Computed values

compound  theory  shortest C–Mo bond length between adsorbate and surface [Å]  longest carbon-carbon bond length in the adsorbate [Å]  d_max(C-H) within the adsorbate [Å]
adsorbed CHCCHCHCC on Mo(111)  rev-vdW-DF2  2.17  1.48  1.13